elementary step H2* → 2H* on Mo(321) in the presence of 3.6 N(CH3)2* per nm², lateral cell area: 1.11 nm² by rev-vdW-DF2 -> transition-state H–H bond length for the bond being broken 1.09 Å, ν_imag of the transition state (magnitude, slab frozen) 794 1/cm, total net Bader charge of the adsorbed species in the TS geometry -0.37 e